Calculated properties

Compound, Symmetry, System, Functional, Surface formation energy [J/m^2]
MgGa2SeS3, No. 62, (001) face, r2SCAN+rVV10, 0.2
NaSc(CO3)2, No. 148, (10-17) face, r2SCAN, 0.5